r2SCAN+rVV10 gives a free-standing (0001) film of 6 cation layers cut from wurtzite (P63mc) GaN (2×2 cell, with 2 × (OH⁻ added on the positive face and H⁺ added on the negative face) per 35 Å² cell) (remark: not checked against measurements) a mean d(M–N_4c) at the P⁺ surface of 1.99 Å, an average q_Bader of N bound to 4 cations (P+ face) of -1.58 e, an average cation–NH2 bond length for 2-fold coordinated NH2 on the positive polar surface of 2.10 Å, a ⟨q_Bader⟩ for NH2 coordinated by 2 cations on the positive polar face of -0.55 e, a mean d(M–O_3c) at the P⁺ surface of 2.02 Å and an average q_Bader of O bound to 3 cations (P+ face) of -1.27 e.